Calculated properties

hydroxylated α-cristobalite SiO2(101) (single silanols, 4.9 OH/nm²), band of the Si-O stretch of O bonded to Ru and Si (one mode per cell) at the reacting site after the step O-Ru(C5H5)(CO)2* + H2O → O-Ru(OH)(CO)2* + CpH (earlier: RuCpEt(CO)2 binds at O-H and loses Et as C2H6), cell covering 1.6 square nanometres by rev-vdW-DF2 (remark: such values missed their lab check in r2SCAN+rVV10; the product may have lower forms) => ω_harm 978 cm^-1